iPrOH adsorbed on α-cristobalite SiO2(101) with 4.9 Si-CH3 per nm², coverage 0.61 per nm², intact by HSE06-D3//r2SCAN+rVV10 (remark: not checked against measurements) => binding energy to the surface (negative if bound) -0.44 eV
NH2 on the hydroxylated (0001) face of alpha-phase Al2O3 bearing 15.3 bridging OH nm⁻², coverage 0.73 per nm², intact by rev-vdW-DF2//r2SCAN+rVV10 (remark: not checked against measurements) => binding energy to the surface (negative if bound) -0.39 eV
HF on the aminated (001) surface of monoclinic HfO2, carrying 3.8 bridging NH2 and 3.8 bridging OH groups per nm², coverage 0.95 per nm², intact by RPA@PBEsol//r2SCAN+rVV10 (remark: not checked against measurements; the surface is metastable, as it has a lower form; at best metastable, as a reacted form is lower in r2SCAN+rVV10) => binding energy to the surface (negative if bound) -0.28 eV
RuCp2 adsorbed on bare Si(100), with buckled dimers (p(2×2)), coverage 0.85 per nm², intact by RPA@PBEsol//r2SCAN+rVV10 (remark: not checked against measurements; partly dissociated, with a bond stretched by over 18%) => binding energy to the surface (negative if bound) -2.05 eV